Simulation summary

| crystal | space group | theory | result |
|---|---|---|---|
| orthorhombic In4Ir2Zr5 | Pbam | r2SCAN | average net Bader charge per Zr atom 1.33 e; average net Bader charge per Ir atom -2.06 e; average net Bader charge per In atom -0.63 e |
| LiZnPdF6 | P42nm | r2SCAN | magnetic moment at the Pd site 0.62 Bohr magnetons |